Simulation summary

When Sc_Ga-V_Ga in GaN (charge 0, spin 3/2, about Cs symmetry, nucleus: N with 3 Ga at 1.92 to 1.94 Å, with the most spin, mean of 2 alike) is calculated with HSE06, the principal ¹⁴N hyperfine value (smallest in size) is -0.10 MHz, the principal ¹⁴N hyperfine value (middle in size) is -0.13 MHz, the principal ¹⁴N hyperfine value (largest in size) is 37.2 MHz and the core-polarization part of the isotropic ¹⁴N hyperfine coupling is -12.7 MHz.

We ran HSE06 on Mg_B-H_i in h-BN (space group P6_3/mmc, #194) (at the measured lattice, charge +1, spin 1/2, about C1 symmetry, nucleus: N with 2 B at 1.44 Å and 1 Mg at 2.00 Å, with the most spin) and found that its principal ¹⁴N hyperfine value (smallest in size) is 3.64 MHz, its principal ¹⁴N hyperfine value (middle in size) is 5.02 MHz, its principal ¹⁴N hyperfine value (largest in size) is 93.7 MHz and its core-polarization part of the isotropic ¹⁴N hyperfine coupling is -29.5 MHz.

We ran HSE06 on C_N-Ti_Al in AlN (charge +1, spin 1/2, about C3v symmetry, nucleus: N with 4 Al at 1.89 to 1.90 Å, 3.0 Å from the atom with the most spin, mean of 3 alike) and found that its principal ¹⁴N hyperfine value (smallest in size) is 1.26 MHz, its principal ¹⁴N hyperfine value (middle in size) is 1.31 MHz, its principal ¹⁴N hyperfine value (largest in size) is 9.89 MHz and its core-polarization part of the isotropic ¹⁴N hyperfine coupling is -2.73 MHz.

When N_O-N_O in tetragonal rutile SnO2 (charge +2, spin 1, about C1 symmetry, nucleus: N with 1 N at 1.28 Å and 3 Sn at 2.24 to 2.41 Å, part of the defect, 1.28 Å from the atom with the most spin) is calculated with HSE06, the principal ¹⁴N hyperfine value (smallest in size) is 6.40 MHz, the principal ¹⁴N hyperfine value (middle in size) is -9.59 MHz, the principal ¹⁴N hyperfine value (largest in size) is 34.4 MHz and the core-polarization part of the isotropic ¹⁴N hyperfine coupling is -19.4 MHz.

We ran HSE06 on C_N-N_O in sinoite (Si2N2O) (charge -1, spin 1/2, about C1 symmetry, nucleus: N with 2 Si at 1.62 Å, part of the defect, 2.76 Å from the atom with the most spin) and found that its principal ¹⁴N hyperfine value (smallest in size) is 24.1 MHz, its principal ¹⁴N hyperfine value (middle in size) is 24.2 MHz, its principal ¹⁴N hyperfine value (largest in size) is 37.1 MHz and its core-polarization part of the isotropic ¹⁴N hyperfine coupling is -3.91 MHz.

When Hg on Si's site in β-Si3N4 (space group P63/m) (charge +1, spin 3/2, about C1 symmetry, nucleus: N with 2 Si at 1.71 Å and 1 Hg at 2.15 Å, 3.19 Å from the atom with the most spin) is calculated with HSE06 (remark: the ground state is unsure), the principal ¹⁴N hyperfine value (smallest in size) is -2.82 MHz, the principal ¹⁴N hyperfine value (middle in size) is -3.47 MHz, the principal ¹⁴N hyperfine value (largest in size) is 27.2 MHz and the core-polarization part of the isotropic ¹⁴N hyperfine coupling is -10.3 MHz.